Crystal  Space group  System  Functional  Remark  Result
Pt<sub>2</sub>Ge  P31m  -  DFT (r2SCAN)  -  a 6.718 Å; c 3.563 Å
BaCaCdPAs  Cmc21  -  HSEsol  -  calculated lowest direct bandgap 1.516 eV
Ga<sub>3</sub>In<sub>3</sub>SSe<sub>5</sub>  Cm  ultrathin sheet, number of layers: 2  rVV10  -  ionization potential (IP) 5.71 eV
Hf2Pd3In  P-3m1  (10-10) surface, 8.0 Å film  DFT (PBEsol)  -  work function φ 4.20 eV
CoFe<sub>7</sub>B<sub>4</sub>  Amm2  copper dopant on an iron site (site 2 of 5), 1 out of 21  DFT (r2SCAN)  -  density of states within about 0.4 eV of the Fermi energy 0.473 states/eV per atom; spin polarization near E<sub>F</sub> -46.59 %; total spin magnetic moment of the cell 50.16 Bohr magnetons; largest on-site spin moment 2.651 Bohr magnetons
Ga<sub>3</sub>Pt<sub>2</sub>Sc<sub>3</sub>  -  (10-10) thin film, thickness ≈ 12 Å, indices referred to the ordered cell, Ni substituted for the outermost Pt  hybrid DFT (HSE06)  -  density of states within about 0.2 eV of the Fermi energy 0.520 states/eV per atom
Ti2Ir  I4/mmm  (100) surface, 6.1 Å film  DFT (r2SCAN)  -  ⟨d<sub>NN</sub>⟩ 2.552 Å; slab thickness d between the centres of the outermost atoms 4.524 Å; smallest interatomic separation 2.528 Å
Cu<sub>2</sub>Pd<sub>4</sub>AlMg<sub>9</sub>  P1  two widely spaced dopants  PET-OMat-S (machine-learned potential)  -  defect pairing energy (negative when pairing is favourable) 0.069 eV
YAgS2  C2/m  (100) surface, 13.0 Å film  r2SCAN+D3(BJ)-ATM+SOC  doubtful: it includes the strain energy of another functional's geometry  surface energy σ 0.52 J/m²
β-B<sub>3</sub>Si  -  nickel dopant on a silicon site (site 1 of 2), 1 out of 8  WC  doubtful: the moment doesn't fit the electron count, so bands are partly filled on this k-mesh  total spin magnetic moment of the cell 1.576 Bohr magnetons; largest on-site spin moment 0.601 Bohr magnetons
SrSc2O4  Cmcm  La substituting for Sr, 1 in 6  DFT (PBEsol)  -  substitutional energy -0.37 eV
BaSr2CaTe4  P2/m  Bi substituting for Te (next to 2 Ba, 1 Ca and 3 Sr), 1 in 16  DFT (r2SCAN)  -  a 8.269 Å; unit cell dimension b 4.732 Å; c 8.275 Å; mean dopant-site bond length (CN = 6) 3.412 Å; volumetric strain based on volume per atom 0.503 %